DFT results

formula; case; functional; remark; result
low-density a-InGaZnO₄ (ρ = 4.75 g/cm³); "O atom (neighbours Zn at 2.00 Å (which has 4 O), In at 2.03 Å (6 O), In at 2.09 Å (5 O); 3.78 Å from the defect) at an O vacancy (charge 0; the missing O was bonded to 3 In; nearest metals In at 1.9 Å, In at 2.1 Å, In at 2.4 Å, Ga at 3.3 Å and Ga at 3.6 Å)"; HSE06 on r2SCAN geometries; "such values missed their lab check; a learned potential made the glass"; "electric quadrupole coupling constant C_Q of the O-17 nucleus 4.21 MHz; electric-field-gradient (EFG) asymmetry η 0.61"
HfI₄(ads) on dehydrated amorphous SiO₂, 1.4 free OH per 100 Å², strained Si exposed; associative (non-dissociative) adsorption at 0.69 nm⁻²; RPBE-D3//r2SCAN+rVV10; "the same calculation in r2SCAN+rVV10 missed its lab check; one small patch, and a learned potential made the glass; the surface is metastable, as it has a lower form; at best metastable, as a reacted form is lower in r2SCAN+rVV10"; adsorption energy E_ads (negative = exothermic) -0.93 eV